First-principles data

When the intermediate in the aqueous cleavage of the Si-O bond of Si(OH)2F-OSi(OH)3 (a cluster model of SiO2) by F⁻ with NH4⁺ (3 further explicit waters, etchant at 1 mol/L, its parts already together, associative path; at this point: adduct) is calculated with ωB97M-V/SMD//B3LYP-D4, the bond order (Wiberg) of the Si–O linkage to the departing fragment is 0.67, the intrinsic atomic orbital (IAO) charge on the Si center is 1.94 e and the leaving-oxygen IAO charge is -1.03 e.